Calculated properties

1. Ga$_2$Al$_3$O$_8$ [C2/m], +2% (010) biaxial strain, out-of-plane dimension fixed: DFT (r2SCAN) electronic density of states near the Fermi level (within about 0.4 eV) 0.411 states/eV per atom, strain energy E$_s$ 10.49 meV/atom, ⟨σ$_∥$⟩ (tension positive) 8.175 GPa
2. LuWO4 [P2/c], +2.4% biaxial strain in the (010) plane, other dimensions held: DFT (LDA) electronic density of states near the Fermi level (within about 0.4 eV) 0.478 states/eV per atom
3. HgPb3Sn2Te6 [C2/m]: DFT-PBEsol electronic density of states near the Fermi level (within about 0.4 eV) 0.276 states/eV per atom
4. Zn9Al2Ga [P-1]: hybrid DFT (HSE06) electronic density of states near the Fermi level (within about 0.4 eV) 0.250 states/eV per atom, mixing energy relative to Zn$_3$Al and Zn$_3$Ga in the C2/m structure 0.134 meV/atom
5. Zr$_3$HfTi$_2$Ge$_2$Si [Amm2]: DFT (r2SCAN) electronic density of states near the Fermi level (within about 0.4 eV) 0.623 states/eV per atom, Γ-point frequency of the computational cell's topmost phonon branch 432.9 cm⁻¹, mixing energy relative to Zr$_3$Ti$_3$Ge$_2$Si and Zr$_3$Hf$_3$Ge$_2$Si in the P$\bar{6}$2m structure 7.528 meV/atom
6. InZr$_2$N$_3$ [C2/m]: r²SCAN+SOC electronic density of states near the Fermi level (within about 0.4 eV) 0.206 states/eV per atom
7. ZrHf$_2$O [Cmmm]: DFT (LDA) electronic density of states near the Fermi level (within about 0.4 eV) 0.513 states/eV per atom
8. HfTi$_2$C$_3$ [P$\bar{3}$m1], external pressure of 10 GPa: DFT-PBEsol electronic density of states near the Fermi level (within about 0.4 eV) 0.131 states/eV per atom
9. GdFe$_2$Si$_2$ [I4/mmm]: DFT (r2SCAN) (remark: doubtful: the cell isn't fully relaxed) electronic density of states near the Fermi level (within about 0.4 eV) 0.640 states/eV per atom, spin polarization near E$_F$ -19.75 %, maximum atom-resolved spin moment 7.154 μB
10. CaMgTi$_4$O$_8$ [Amm2]: TPSS electronic density of states near the Fermi level (within about 0.4 eV) 0.427 states/eV per atom
11. ordered Zr$_{0.5}$Ti$_{1.5}$N [Imma]: DFT-PBEsol electronic density of states near the Fermi level (within about 0.4 eV) 0.533 states/eV per atom
12. La$_2$Fe$_2$Al$_2$C [C2/m]: DFT (r2SCAN) electronic density of states near the Fermi level (within about 0.4 eV) 0.703 states/eV per atom
13. AlB2-type VB2 [P6/mmm]: hybrid DFT (HSE06) electronic density of states near the Fermi level (within about 0.4 eV) 0.294 states/eV per atom
14. SnS$_2$ (stannic sulfide) [I4/mcm]: DFT (r2SCAN) electronic density of states near the Fermi level (within about 0.4 eV) 0.047 states/eV per atom
15. Ge$_3$Bi$_2$S$_6$ [R3m]: DFT (LDA) electronic density of states near the Fermi level (within about 0.4 eV) 0.206 states/eV per atom
16. PtAg$_3$ [Pm$\bar{3}$m]: r²SCAN+D3(BJ)-ATM+SOC electronic density of states near the Fermi level (within about 0.4 eV) 0.307 states/eV per atom
17. Nb3Pd [Pm-3n]: DFT (r2SCAN) electronic density of states near the Fermi level (within about 0.4 eV) 1.063 states/eV per atom, Hill-averaged shear modulus G$_H$ 76.85 GPa, VRH-averaged elastic modulus E 204.0 GPa, elastic tensor component C$_{11}$ 359.6 GPa, elastic tensor component C$_{12}$ 115.8 GPa, elastic tensor component C$_{44}$ 55.94 GPa
18. L12 VPd$_3$: DFT (r2SCAN) (remark: doubtful) electronic density of states near the Fermi level (within about 0.4 eV) 0.959 states/eV per atom
19. TaRhAuMn [I-4m2]: DFT-PBEsol electronic density of states near the Fermi level (within about 0.4 eV) 0.636 states/eV per atom, Hill-averaged shear modulus G$_H$ 100.8 GPa, VRH-averaged elastic modulus E 262.4 GPa, Γ-point frequency of the computational cell's topmost phonon branch 217.6 cm⁻¹, maximum atom-resolved spin moment 2.904 μB, Poisson's ratio (Voigt–Reuss–Hill average) 0.302
20. Ta$_3$Ru [P4/mmm]: mBEEF electronic density of states near the Fermi level (within about 0.4 eV) 0.520 states/eV per atom
21. ordered Hf$_{0.5}$Ti$_{0.5}$NbSe$_4$ [C2/m]: r²SCAN+D3(BJ) electronic density of states near the Fermi level (within about 0.4 eV) 0.470 states/eV per atom, Γ-point frequency of the computational cell's topmost phonon branch 295.8 cm⁻¹, mixing energy relative to HfNbSe$_4$ and TiNbSe$_4$ in the P2/m structure 3.824 meV/atom
22. InGa$_2$ [C2/m]: DFT (r2SCAN) electronic density of states near the Fermi level (within about 0.4 eV) 0.399 states/eV per atom
23. Mg$_3$Cu$_3$S$_4$Te$_2$ [P3m1], external pressure of 1 GPa: hybrid DFT (HSE06) electronic density of states near the Fermi level (within about 0.4 eV) 0.437 states/eV per atom
24. Eu$_2$O$_2$S [P$\bar{3}$m1]: MVS electronic density of states near the Fermi level (within about 0.4 eV) 0.557 states/eV per atom, spin polarization near E$_F$ 99.02 %, maximum atom-resolved spin moment 5.971 μB
25. CaCdSi [Cmcm]: DFT-PBEsol electronic density of states near the Fermi level (within about 0.4 eV) 0.227 states/eV per atom, Γ-point frequency of the computational cell's topmost phonon branch 304.3 cm⁻¹
26. In$_6$BiSbTe$_4$ [C2/m]: hybrid DFT (HSE06) electronic density of states near the Fermi level (within about 0.4 eV) 0.285 states/eV per atom
27. Hf$_2$Zr$_4$Ga$_3$O$_3$ [P1]: DFT (LDA) electronic density of states near the Fermi level (within about 0.4 eV) 0.664 states/eV per atom
28. ZrNb5N6 [P-6m2]: DFT-PBEsol electronic density of states near the Fermi level (within about 0.4 eV) 0.252 states/eV per atom
29. Y$_2$TiAl$_9$ [P$\bar{3}$m1]: rSCAN electronic density of states near the Fermi level (within about 0.4 eV) 0.310 states/eV per atom
30. La$_2$BiO$_2$ [I4/mmm]: HISS electronic density of states near the Fermi level (within about 0.4 eV) 0.129 states/eV per atom
31. Re7Os [P-6m2]: DFT-PBEsol electronic density of states near the Fermi level (within about 0.4 eV) 0.790 states/eV per atom, Hill-averaged shear modulus G$_H$ 204.9 GPa, VRH-averaged elastic modulus E 526.5 GPa, Γ-point frequency of the computational cell's topmost phonon branch 208.1 cm⁻¹, mixing energy relative to Re and Os in the P63/mmc structure -31.39 meV/atom, Poisson's ratio (Voigt–Reuss–Hill average) 0.285
32. Ag$_3$Sb [Pmmn]: DFT (LDA) electronic density of states near the Fermi level (within about 0.4 eV) 0.233 states/eV per atom